DFT results

We ran r2SCAN meta-GGA on Cd2Th in P6/mmm, no. 191 and found that its imaginary dielectric function ε_2 (interband only) at 3 eV is 8.6 and its imaginary dielectric function ε_2 (interband only) at 5 eV is 5.7.